Simulation summary

Q: What does GGA-PBE give for Ta$_2$Nb$_2$Mo$_2$C$_3$ (C2/m, No. 12)?
A: The density of states within about 0.2 eV of the Fermi level is 0.372 states/eV per atom.

Q: What does optB88-vdW give for FeCo3 (Pm-3m)?
A: The volume is 11.0 Å³/atom.

Q: What does GGA-PBEsol give for MgHgZnTe3 (Pm)?
A: The volume is 31.8 Å³/atom.

Task: estimate the MS2 result for ordered Hf$_{0.75}$Ti$_{0.25}$O$_2$ (Amm2, No. 38).
Answer: calculated band gap 3.16 eV

Q: What does GGA-PBE give for ordered Si$_{0.5}$Ge$_{2.5}$N$_4$ (Pm, No. 6) (strained +1.5% in shear between [010] and [001])?
A: The energy relative to the unstrained cell is 0.651 meV/atom and the shear stress is 1.042 GPa.

Task: estimate the rSCAN result for BC8 carbon ((110) biaxial strain, ε = -2.4%).
Answer: mean electron effective mass 0.42 m_e
When unstrained C (diamond, Fd-3m) is measured, the electron mass is 0.386 m_e (single crystal, conductivity, time-resolved cyclotron resonance).

Q: What does HSE06@PBE give for a two-dimensional crystal of MoSeTe (+1.2% in-plane biaxial strain)?
A: The calculated smallest direct gap is 1.548 eV.

Q: What does AM05 give for Pd$_3$RuGe$_2$Si$_2$ (Pm, No. 6)?
A: The volume is 14.8 Å³/atom.